1. bare monoclinic ZrO2(-111), etch step *Zr + *OH + HCl(g) → *Zr-Cl + H2O(g) (HCl turning OH into H2O; once the site has reacted with 1 HCl), 1.33 nm² cell: r2SCAN+rVV10 (remark: other bonds change too) change in zero-point energy from the separated reactants to the separated products 0.04 eV
2. shorted TiC/BaTiO3/TiC ferroelectric capacitor (tetragonal P4mm film, all layers (001)-oriented), 16 cation planes thick, ending in TiO2 below and BaO above, rock-salt TiC strained to fit the film, abrupt single-domain model, polarized toward the top interface, planes counted from the interface that the polarization points away from: r2SCAN+rVV10 (remark: not checked against measurements; the electrode is strained by up to 8.2%) electronic density of states D(EF) in cation layer 7 1.2e-05 per eV per cation, electronic density of states D(EF) in cation layer 8 2.1e-07 per eV per cation, electronic density of states D(EF) in cation layer 9 1.9e-06 per eV per cation, electronic density of states D(EF) in cation layer 10 6.5e-08 per eV per cation, electronic density of states D(EF) in cation layer 11 1.4e-05 per eV per cation, electronic density of states D(EF) in cation layer 12 8.4e-07 per eV per cation
3. gas-phase reaction Mo(PhEt)(CO)3 → Mo(CO)3 + PhEt, PhEt: ethylbenzene: a collision-limit estimate on ωB97M(2)//PBE0-D3(BJ) (remark: not checked against measurements) log10 of the upper-bound first-order rate constant (s⁻¹) in the high-pressure limit at 200 °C -13.9, log10 of the upper-bound first-order rate constant (s⁻¹) in the high-pressure limit at 300 °C -8.0, log10 of the upper-bound first-order rate constant (s⁻¹) in the high-pressure limit at 400 °C -3.9
4. HfO2 glass, one Kr atom, at one cell's lowest site, centred 1.68 Å from the nearest atom of the undisturbed glass, closest contact Kr to O 2.65 Å: r2SCAN on r2SCAN+rVV10 geometries (remark: not checked against measurements; a learned potential made the glass; bonds of the glass change) ΔE_sol (free gas → dissolved state, negative if exothermic) 2.71 eV